Computed values

At the r2SCAN with semicore states level, a Ga atom (bonded to 4 O at 1.84 to 1.87 Å) (the lower in coupling of 2 such) in amorphous gallium-zinc oxide (1:1 Ga:Zn) (defect-free quenched configuration #6) (remark: such values missed their lab check; a learned potential made the glass) shows a ⁷¹Ga C_Q of -12.0 MHz.

According to PBEsol on r2SCAN geometries, the recoil ejection of Ti from the surface of initially bare TiN(100) with 1.4 O_N substitutions per nm² (θ = 0° kick along the outward normal to Ti, anchored by 4 Ti-N and 1 Ti-O bonds, 0.20 Å below the highest atom, 0.71 nm² cell, 0 K) (remark: not checked against measurements; the free atom's calculated spin isn't the real one's) has a rigid dissociation energy for loss of neutral Ti (no atoms relaxed) of 10.27 eV.

According to r2SCAN+rVV10, the band of the twist of CH2 bonded to C and Ir (mixed with the bend of CH bonded to two C and Pt; one mode per cell) at the reacting site after the step Pt(MeCp)Me3 → C9H15Pt* + H* (Pt(MeCp)Me3 dissociates at a C-H bond of the ring's methyl) on O/Ir(111) at θ = 1/4 ML, fcc hollow sites, (2×2) (in-plane cell area of 1.0 nm²) (remark: such values missed their lab check in r2SCAN+rVV10; the product may have lower forms) has a harmonic vibrational wavenumber ν̃ of 1071 cm-1 and a harmonic wavenumber ν̃ of the deuterated analogue (D instead of H) of 816 cm-1.

At the optB88-vdW//rev-vdW-DF2 level, the reaction Cu(acac)* → Cu(CH3C(O)CHC(CH2)O)* + H* on Al/Cu-terminated η2-CuAl(001) (axes b < c < a) (acac: acetylacetonate) (remark: the same calculation in rev-vdW-DF2 missed its lab check) shows a barrier height from the adsorbed reactant to the transition state of 1.05 eV.

According to rev-vdW-DF2, a single Sc_Ru defect on a site 0.8 Å under the stepped (10-15) surface of Ru (remark: this method missed its lab check on pure metals) has an E_f(Sc_Ru) with respect to solid Sc and Ru of -1.90 eV and an energy of the impurity at this site relative to the same kind of site 3.9 Å deep (negative means more stable here) of -1.35 eV.

At the r2SCAN+rVV10 level, a Si atom (in C4H13N2Si; bonded to H and 2 N, and to O of the surface) of the adsorbed product of the step O-H* + SiH(NMe2)3 → O-SiH(NMe2)2* + HNMe2 on hydroxylated wurtzite ZnO(0001), with 5.6 bridging OH per nm² (coverage 0.92 per nm²) (remark: the slab has an unscreened polarization field; the product may have lower forms) shows a bonded Si–H distance of 1.50 Å, a distance from Si to its nearest bonded N neighbour of 1.73 Å, a max. Si-N bond distance of 1.74 Å, a distance from adsorbate Si to the bonded surface O atom of 1.60 Å and a perpendicular height above the outermost heavy atom of the adsorbate-free substrate of 1.7 Å.

According to optB88-vdW//rev-vdW-DF2, HCl adsorbed on Ni-terminated δ-Ni2Si(100) (axes b < a < c) precovered with 2.9 PF3 per nm² (in-plane cell area 1.05 nm²) (remark: the same calculation in rev-vdW-DF2 missed its lab check on clean surfaces; an adsorbed state may be short-lived) has an adsorption energy difference from the bare surface (positive if weaker) of -0.05 eV.

At the LAK on r2SCAN geometries level, an O atom (bonded to 1 In, 2 Ga and 1 Zn at 1.85 to 2.15 Å) in amorphous phase of In-Ga-Zn-O with 3:2:1 cation stoichiometry (defect-free quenched configuration #4) (remark: such values missed their lab check; a learned potential made the glass) shows a C_Q (e²qQ/h) of ¹⁷O of -3.03 MHz.

According to r2SCAN, an O atom (bonded to 3 In, 1 Ga and 1 Zn; to 2 In, 1 Ga and 1 Zn without the defect; 2.77 Å from the defect) at an O vacancy with one H 4.4 Å away (charge -1; as H on metal; the missing O was bonded to 3 In; the metals nearest to the vacant site are In at 1.5 Å, In at 2.2 Å, Ga at 2.5 Å, In at 2.7 Å and In at 3.5 Å) in amorphous In-Ga-Zn oxide (In:Ga:Zn = 3:1:2) (remark: not checked against measurements; a learned potential made the glass; it may ionize in a larger cell; metals trap two of the electrons, and in HSE06 such forms are almost never as stable as charge +1; includes a lasting rearrangement of the glass; without the cell's charged background, about 0.2 eV higher per unit of positive charge; with the core hole its sign may differ) has an initial-state O 1s core-level shift (CLS) from the mean O binding energy in the defect-free film of 0.38 eV and a ΔEB(O 1s, initial state) with respect to the same site in the defect-free cell of 0.34 eV.

At the optB86b-vdW on r2SCAN geometries level, Ir on the N site (Ir_N) in tetragonal Nb4N3 (space group I4/mmm, no. 139) (most stable of the symmetry-inequivalent sites) (remark: not checked against measurements) shows a dissolution energy of Ir with bulk Ir and N2 as reference states of 7.03 eV.

According to r2SCAN on HSE06 geometries, a Ge–Al defect pair (Ge_La–Al_La) in A-La2O3 (charge 0, spin 1/2, about C1 symmetry, nucleus: La with 7 O at 2.38 to 2.80 Å, 5.42 Å from the atom with the most spin) (remark: this charge is never the stable one) has a Voronoi spin population of the atom of 0.003 electrons.

According to r2SCAN+rVV10, the Rh4 cluster on a (101)-oriented α-cristobalite SiO2 substrate with NH2 at an areal density of 4.9 nm⁻² (no chemical reaction with the support) (remark: this method missed its lab check; may include a change of the surface itself; rests on an intact structure that is metastable against reacting with the surface; the surface is metastable, as it has a lower form; the flat form isn't level) has a heaped or upright form energy, taken relative to the flat-lying form of -0.57 eV.

According to r2SCAN, an As dangling bond (backed by two Ga and one In) with S in place of the As near the interface of Al2O3 on In0.5Ga0.5As(110) (0.6 Å into the In0.5Ga0.5As from interface 1, its upper (110) face against Al2O3) (remark: one site in one model; the defect moves or rebonds away from this site; not checked against measurements) has a passivation reaction energy (negative if exothermic) exchanging atoms with orthorhombic S8 and grey As (Fermi level at mid-gap of In0.5Ga0.5As) of -0.61 eV.

According to rev-vdW-DF2 on r2SCAN+rVV10 geometries, the reaction Si-Si + NH3 → Si-NH2 + H-Si of one molecule with one Si-Si bond in silicon-rich a-SiN:H ([H] = 13 at.%, cell composition Si52N56H16) (Si–Si bond of 2.37 Å selected to give a low product energy, with 3 N and 1 Si around the attacked Si and 3 N plus 1 Si on the leaving Si, at angles of 98°, 98° and 117° to the bond) (remark: not checked against measurements; the glass is a bond-switching model; other bonds change too) has an E(pre-reaction complex) − E(empty glass) − E(free molecule) of 1.38 eV.

According to rev-vdW-DF2, the reaction Al(C2H5)2Cl* → Al(C2H5)2* + Cl* on Al-terminated D023-ZrAl3(110) (remark: a reactant or product has no intact minimum) has a dTS(Al-Cl), breaking bond of 3.13 Å, an imaginary frequency of the transition state (magnitude, rigid slab) of 59 cm-1, a net adsorbate charge at the transition state from Bader analysis of -1.30 e and a ZPE correction to Ea,fwd of -0.01 eV.

According to r2SCAN+rVV10, one triplet O2 molecule in amorphous ZrSiO4 (at one cell's lowest site, centred 2.66 Å from the nearest atom of the undisturbed glass, closest contact O to O 2.78 Å, at rest) (remark: a learned potential made the glass; bonds of the glass change; the search can miss sites where the gas takes an electron or reacts) has a net molecular charge (Bader) of -0.03 e, a guest-to-free-molecule spin moment ratio of 0.98, an intramolecular bond distance of 1.224 Å, a displacement of the most displaced atom of the amorphous host of 0.71 Å, a glass deformation energy E_def of 0.14 eV and a strain energy not recovered on removing the gas of 0.05 eV.

At the r2SCAN+rVV10 level, layered hexagonal (held flat) AlN with Mg on 12.5% of the cation sites and Zr on 12.5% of the cation sites, with the dopants confined to every second basal plane (Al36Mg6Zr6N48 supercell, cell shape and volume relaxed to zero stress) shows an average effective coordination number of N of 4.5 and a mean interatomic distance from N to its bonded neighbors of 1.994 Å.

According to LC-ωPBE-D3(BJ)/SMD//B3LYP-D4, the aqueous cleavage of the Si-O bond of SiF3-OSiH3 (a cluster model of SiO2) by water (1 further explicit water, in pure water, associative path) (remark: this method missed its lab check) has a Gibbs energy of activation at 25 °C taken as the largest increase from the reactants or any preceding minimum of 52.3 kJ mol⁻¹ and a log10 of the reaction rate per bond in 1/s from the Eyring equation for pure water at 25 °C of 3.6.

According to PBEsol, Mn diffusion along the coincidence interface of Cu(111) with bcc Ta(110) (coincidence lattice with 14:10 surface cells, θ = 10.2°, ε(Ta) = 3.1%, -2.7%) (remark: the same calculation in r2SCAN missed its lab check; an idealized interface) has a segregation energy from the energetically most favorable site in bulk copper (negative if exothermic) of -0.19 eV.

At the DD-RSH-CAM level, W on Al's site in GaAlSb2 (space group P-4m2) (an ordered alloy) (remark: a charge may not be stable) shows a lowest value of q among the stable charge states of -1 e.

At the G0W0@ωB97X-D3(BJ)//ωB97X-D3(BJ) level, gaseous Pd(allyl)(OH) (name: (allyl)(hydroxo)palladium) (remark: not checked against measurements) shows an ionisation energy of occupied level 7, counted from the highest, degenerate levels grouped of 11.7 eV, an ionisation energy of occupied level 8, counted from the highest, degenerate levels grouped of 12.5 eV, an ionisation energy of occupied level 9, counted from the highest, degenerate levels grouped of 14.3 eV, an ionisation energy of occupied level 10, counted from the highest, degenerate levels grouped of 14.4 eV, an ionisation energy of occupied level 11, counted from the highest, degenerate levels grouped of 15.0 eV and an ionisation energy of occupied level 12, counted from the highest, degenerate levels grouped of 15.8 eV.

According to r2SCAN+rVV10//rev-vdW-DF2, the decomposition of SiH3CH3* into SiH2CH3* and H* over Si-terminated C54 TiSi2(111) with CH3 preadsorbed at 10.3 × 10¹⁴ cm⁻² (in-plane cell area 1.36 nm²) (remark: the same calculation in rev-vdW-DF2 missed its lab check on clean surfaces' barriers; the surface itself rearranges; the layer rearranges into a lower form than its reference; the layer has a lower arrangement that the search missed; the barrier may be too high, as the path starts above the reactants' lowest state; counts from the reactant's rearranged layer; may include a further rebuilding of the surface) has a barrier height from the adsorbed reactant to the transition state of 2.31 eV.

At the PBEsol level, the band of the symmetric Rh-Al stretch of Al bonded to two C and three Rh (mixed with the motion of the slab's own bonds; one mode per cell) at the reacting site before the step Cl* + AlMe2* → AlMe2Cl (earlier: AlMe2Cl monomer dissociates at its bond to Cl) on bare Rh(111) (1.0 nm² cell) shows an average length of the bonds undergoing the stretching vibration of 2.461 Å.

According to ωB97M-V with measured sublimation enthalpies, the reaction Cu(P(CH3)3)(acac)(g) + 1/2 [Al(N(CH3)2)3]2(g) → Cu(s) + Al(N(CH3)2)2(acac)(g) + P(CH3)3(g) + CH3NCH2(g) + 1/2 H2(g) (acac: acetylacetonate) (remark: this method missed its lab check) has a ΔH_298K for the reaction of 0.20 eV.